{"formula": "orthorhombic InSn2Bi (010) surface", "sg": "Pmmn, no. 59", "xc": "r2SCAN+rVV10", "surface energy [J/m2]": 0.57}